Computed values

compound, space group, system, functional, remark, result
Bi₂O₂S (bismuth oxysulfide), Pnnm, Cl substituting for O, a hydrogen-like model (on r²SCAN's band mass), a hydrogen-like estimate, "HSE06 donor ionization energy 0.00 eV; min(ET − EV, EC − ET) for the deepest defect level in HSE06 0.00 eV"
Al₂O₃ (alumina), Pbcn, Co substituting for Al, the study of a defect in HSE06 (with r²SCAN's lattice and size correction), -, "HSE06 donor ionization energy 6.53 eV; HSE06 defect acceptor level above the VBM 2.84 eV; min(ET − EV, EC − ET) for the deepest defect level in HSE06 2.84 eV"
Bi10Mo3O24, C2, Ge on Bi's site, the study of a defect in HSE06 (with r²SCAN's lattice and size correction), -, "HSE06 donor ionization energy 1.57 eV; HSE06 defect acceptor level above the VBM 2.42 eV; min(ET − EV, EC − ET) for the deepest defect level in HSE06 1.57 eV"
tetradymite-type Bi₂Se₂Te, -, Ge substituting for Bi, the study of a defect in HSE06 (with r²SCAN+rVV10's lattice and size correction), -, "HSE06 donor ionization energy 0.72 eV; HSE06 defect acceptor level above the VBM 0.45 eV; min(ET − EV, EC − ET) for the deepest defect level in HSE06 0.45 eV"